First-principles data

Crystal & Symmetry & Case & Method & Remark & Result \\
\hline
quartz (SiO2) & P3_221 & (Zr_Si + C_Si) complex, charge 0 & r2SCAN meta-GGA & - & Bader charge of O (one atom 0.7 Å from the defect's centre) -1.25 e; Bader charge of O (one atom 2.0 Å from the defect's centre) -1.39 e; Bader charge of O (one atom 2.4 Å from the defect's centre) -1.40 e; Bader charge of O (mean over 2 atoms 2.6 Å from the defect's centre) -1.42 e; Bader charge of O (one atom 2.9 Å from the defect's centre) -1.44 e; Bader charge of O (one atom 3.2 Å from the defect's centre) -1.45 e \\
Ir thermal ALD process Ir(CH2CHCH2)3/O2/H2 on Ir(111) & - & doses: 10 Pa for 2 s then 100 Pa for 10 s then 100 Pa for 10 s, with 5 s purges & a mean-field microkinetic model on rev-vdW-DF2 (worse than guessing on published processes) & this model missed its lab check; the precursor already loosens a ligand as it lands; the model has no sink for the precursor's carbon, so any that stays limits growth; self-limited growth & net Ir growth per cycle (200 °C) 1.5 atoms/nm²; net Ir growth per cycle (300 °C) 1.4 atoms/nm² \\
sinoite (Si2ON2) & - & Co_Si, in the growth that favours it most, with chemical potentials relative to the elements of 0 eV for Co and -1.69 eV for Si & r2SCAN with HSE06 band edges & the defect may not keep this charge in a larger cell; not checked against measurements & formation energy with Fermi level at valence band top (charge +2) 4.69 eV \\
a-InZnO (In:Zn = 1:5) & - & O atom (bonded to 1 In and 3 Zn at 1.96 to 2.14 Å), defect-free, quenched sample 1 & HSE06 on r2SCAN geometries & such values missed their lab check; a learned potential made the glass & quadrupole coupling C_Q of ¹⁷O -2.13 MHz \\
gaseous WCl5(SH) & - & name: pentachloro(sulfanyl)tungsten & ωB97M-V without VV10//ωB97X-D3(BJ) & not checked against measurements & mean static electronic polarizability 22.5 Å³ \\
a free-standing (001) film of 3 cation layers cut from brookite (Pbca) TiO2 & - & indexed on a 9.2 × 5.4 × 5.1 Å cell, bare & LDA on r2SCAN+rVV10 geometries & not checked against measurements; it may have no barrier to the lower form; these methods wrongly put other TiO2 phases below rutile; only metastable & energy relative to the bulk rutile (P42/mnm) phase 712.2 meV per cation \\
AlNi & Pm-3m & suspended 0.86 nm diameter [110]-oriented nanowire, 20 atoms per repeat, as Al10Ni10, 300 K, current along the wire & RPBE on rescaled r2SCAN geometries & not checked against measurements & ballistic conductance (Fermi level shifted by -0.2 eV) 3.53 G₀; ballistic conductance (Fermi level shifted by -0.1 eV) 5.16 G₀; ballistic conductance (Fermi level shifted by +0.1 eV) 6.11 G₀; ballistic conductance (Fermi level shifted by +0.2 eV) 7.65 G₀ \\
Sn solute at the Cu(111)∥BLG coincidence-lattice interface & - & one solute atom per 0.66 nm², matched at 12:13 surface cells, rotated by 16.1°, graphene strained by -1.5% and -1.5% & r2SCAN+rVV10 & not checked against measurements; an idealized interface, with no sites tried inside the graphene & free-surface segregation energy from a substitutional site in bulk Cu (negative if bound) (solute on the Cu fracture surface) -1.53 eV \\
C2H2 on the (111) surface of molybdenum & - & - & detailed balance with unit sticking on rev-vdW-DF2 & this method missed its lab check on binding energies & log10 of the desorption rate constant in s⁻¹ (200 °C) -20.2; log10 of the desorption rate constant in s⁻¹ (300 °C) -13.7; log10 of the desorption rate constant in s⁻¹ (400 °C) -9.2 \\
interstitial H in amorphous In-Ga-Zn-O with an In:Ga:Zn atomic ratio of 1:2:1 & - & charge -1, with H bonded to Zn at 1.55 Å, Ga at 2.06 Å, and 2.43 Å from the nearest O & r2SCAN meta-GGA & a learned potential made the glass; this method's wavenumbers just missed their lab check & highest harmonic wavenumber of H 1842 cm-1; Bader charge of H -0.40 e \\
gaseous ReO(OMe) & - & name: methoxooxorhenium & PBE0-D3(BJ)//ωB97X-D3(BJ) & the singlet is spin-contaminated, so the true gap is probably about twice this & electronic energy of the singlet relative to the triplet 0.33 eV \\
NbCl5 on clean monoclinic ZrO2(-111) & - & coverage 0.75 per nm², intact & r2SCAN+rVV10 & - & deformation energy of the surface 1.75 eV; deformation energy of the adsorbate 1.72 eV; interaction energy of the deformed adsorbate and surface -6.83 eV; nonlocal dispersion term of the adsorption energy -0.67 eV; zero-point energy change on adsorption 0.02 eV; highest harmonic wavenumber of the adsorbate 396 cm-1 \\
single Ni-for-Ti substitution 4.7 Å under the terminating Si plane of C54 TiSi2(111) & - & axes a < b < c & rev-vdW-DF2 & the clean surface is partly reconstructed & height of Ni above the clean surface's top atoms -4.84 Å; displacement of Ni from the lattice site 0.16 Å; distance from Ni to the nearest Si 2.42 Å; Bader charge of Ni -0.21 e; largest displacement of a host atom 0.17 Å \\
gas-phase reaction Hf(allyl)(NMe2)3 → Hf(NMe2)3 + allyl & - & - & a collision-limit estimate on PBE0-D3(BJ) & not checked against measurements & log10 of an upper bound on the high-pressure rate constant in s⁻¹ (200 °C) -10.7; log10 of an upper bound on the high-pressure rate constant in s⁻¹ (300 °C) -5.5; log10 of an upper bound on the high-pressure rate constant in s⁻¹ (400 °C) -1.8 \\
near-interface oxygen vacancy in a-HfO2/a-InGa3Zn2O8 & - & 6.3 Å into the amorphous InGa3Zn2O8 from interface 2, total charge +1, reaction: H in the O vacancy → the vacancy + H on a nearby anion & HISS & one path at one site in one model; not checked against measurements & forward barrier 1.56 eV; reverse barrier 2.09 eV; reaction energy (final less initial state) -0.53 eV \\
additional Ca atom in F-doped silica glass (SiOF) with 7% F & - & Fermi level at mid-gap & PBEsol on r2SCAN geometries & not checked against measurements; the glass is a bond-switching model & most stable charge state 2 e \\
a-SiO2 with OH:Si = 1:6 (Si36O75H6 cell) & - & reaction Si-OH + H2O → Si-OH + H2O of one molecule with one Si-OH bond, at one 1.62 Å bond picked as typical, with the attacked Si bonded to 4 O, and the leaving O to 1 H and 1 Si at an angle of 118° to the bond & rev-vdW-DF2 on r2SCAN+rVV10 geometries & barely checked against measurements; the glass is a bond-switching model; probably about 0.2 eV too low, to judge by coupled cluster on molecules; the highest of 2 saddles & transition-state energy (relative to the free gas and the empty glass) 0.96 eV; activation barrier (from the molecule's lowest state beside the bond) 1.40 eV \\
t-WSi2(110)/Si-terminated 3C-SiC(111) coincidence interface containing interstitial O & - & one solute atom per 0.71 nm², matched at 4:9 surface cells, rotated by 0.2°, SiC strained by -1.7% and -2.5% & RPBE & not checked against measurements; an idealized interface, with no sites tried inside the SiC & segregation energy from an interstitial site in bulk WSi2 (negative if bound) (most stable site) -4.17 eV \\
a free-standing (011) film of 8 cation layers cut from polar orthorhombic (Pca21) HfO2 & - & polar axis c, at -3% biaxial strain, bare & r2SCAN+rVV10 & this method missed its lab check; it may have no barrier to the lower form; only metastable & change from the bulk in the spacing between cation layers 1 and 2 (counted from the polarization's positive face) 4.3 %; change from the bulk in the spacing between cation layers 2 and 3 (counted from the polarization's positive face) -0.6 %; change from the bulk in the spacing between cation layers 3 and 4 (counted from the polarization's positive face) -2.3 %; change from the bulk in the spacing between cation layers 4 and 5 (counted from the polarization's positive face) 2.5 %; change from the bulk in the spacing between cation layers 5 and 6 (counted from the polarization's positive face) -2.8 %; change from the bulk in the spacing between cation layers 6 and 7 (counted from the polarization's positive face) 8.5 % \\
wurtzite AlN with 8.33% Gd on the cation sublattice & - & (0001) film at +2% biaxial strain, one quasi-random Al44Gd4N48 cell & DFT-LDA & not checked against measurements & static permittivity perpendicular to c (at fixed strain) 9.24; static permittivity along c (at fixed strain) 11.35 \\
α-Al2O3 & R-3c & N on O's site, charge +3, atom: N with 2 O at 1.49 to 1.51 Å and 3 Al at 2.09 to 2.27 Å, part of the defect & r2SCAN meta-GGA & - & Bader charge of N (ground state) -0.45 e \\
lone Ru atom on unsupported monolayer 1H-MoS2 with one S vacancy on the upper face, under 2% in-plane biaxial tension & - & at the transition state for passing through & r2SCAN+rVV10 & - & deformation energy of the sheet 4.79 eV \\
atomic O adsorbed on Cu(100), with half a layer of Cl in fourfold hollows (c(2×2)) & - & coverage 0.99 per nm² & r2SCAN+rVV10 & - & deformation energy of the surface 0.60 eV; interaction energy of the deformed adsorbate and surface -4.50 eV; nonlocal dispersion term of the adsorption energy -0.14 eV; zero-point energy change on adsorption 0.08 eV; highest harmonic wavenumber of the adsorbate 526 cm-1 \\
O₂Ge≡Ge• centre near the GeO2/Ge(001) interface, model 2 & - & 1.1 Å into the amorphous GeO2 from interface 1, total charge 0, reaction: Ge• + H2 → Ge-H + H & RPBE & one path at one site in one model; not checked against measurements & energy of the initial state relative to the neutral dangling bond alone and H2 in the gas 0.37 eV; energy of the transition state relative to the neutral dangling bond alone and H2 in the gas 1.93 eV; reaction energy from separated reactants to separated products 1.67 eV \\
amorphous HfSiO4 network & - & reaction Si-O + H2 → Si-H + H-O of one molecule with one Si-O bond, lowest found in a search over such bonds & r2SCAN on r2SCAN+rVV10 geometries & the same calculation in r2SCAN+rVV10 missed its lab check on reaction energies; a learned potential made the glass; the search is unsure in glasses with a metal; the attacked bond doesn't fully break & reaction energy (from the free gas and the empty glass, negative if favourable) 0.31 eV \\
polar o-HfO2 with 6.25% of the cations replaced by Ce & - & (001) film at +3% biaxial strain, one quasi-random Hf30Ce2O64 cell & r2SCAN+rVV10 & not checked against measurements & lattice constant a 5.409 Å; lattice constant b 5.197 Å; lattice constant c 4.991 Å \\
the gas-phase ion-pair formation e⁻ + InH3(AsH3) → InH2(AsH3)⁺ + H⁻ + e⁻ & - & - & r2SCAN-D4//ωB97X-D3(BJ) & not checked against measurements & thermochemical threshold energy at 0 K 8.28 eV \\
4H-SiC & - & Ag_Si, in its lowest form at each charge & HSE06 hybrid DFT & the spin is unsure; not checked against measurements & relaxation volume (charge -1, Fermi level at the valence band top) 9.2 Å³; relaxation volume (charge -1, Fermi level at the conduction band bottom) 8.8 Å³; slope of the formation energy with tensile biaxial strain in the (001) plane (charge -1, Fermi level at the valence band top) -134 meV/%; slope of the formation energy with tensile strain under uniaxial stress along [100] (charge -1, Fermi level at the valence band top) -53 meV/% \\
aqueous cleavage of the Si-O bond of Si(CH3)3-OSi(CH3)2(OSi(CH3)3) by OH⁻ & - & 3 further explicit waters, etchant at 1 mol/L, associative path & LC-ωPBE-D3(BJ)/SMD//B3LYP-D4 & this method missed its lab check & Gibbs energy barrier at 25 °C (largest rise from the reactants or any minimum reached first) 97.4 kJ/mol; log10 of the Eyring rate per bond in s⁻¹ (25 °C, 1 mol/L of etchant) -4.3 \\
gas-phase reaction HfF(OH)3 → HfF(OH)2 + OH & - & - & a collision-limit estimate on CCSD(T)//PBE0-D3(BJ) & not checked against measurements & log10 of an upper bound on the high-pressure rate constant in s⁻¹ (200 °C) -43.0; log10 of an upper bound on the high-pressure rate constant in s⁻¹ (300 °C) -32.5; log10 of an upper bound on the high-pressure rate constant in s⁻¹ (400 °C) -25.2 \\
Si(111) terminated with one H per outermost Si atom & - & etch step (*Si)GeH3 + HF(g) → *SiH + GeH3F(g) (HF breaking the last Ge-Si back bond), 1.15 nm² cell & ωB97M-V//r2SCAN+rVV10 & r2SCAN+rVV10 missed its lab check on barriers & activation barrier (from the adsorbed state) 2.07 eV; transition-state energy (relative to the separated reactants) 1.94 eV; reverse barrier (from the adsorbed products) 2.10 eV \\
the reaction IrCl3* + SiI3* → IrCl2* + SiClI3* on Si-terminated IrSi(011) (axes b < a < c) & - & - & harmonic transition-state theory on RPBE//rev-vdW-DF2 & a lower path, on which other bonds change too, may exist; the barrier may be far too high, as the path may not begin at the reactant's lowest pose; further bonds break past the saddle & log10 of the backward rate constant in s⁻¹ (300 °C, per site at unit coverages) 8.0 \\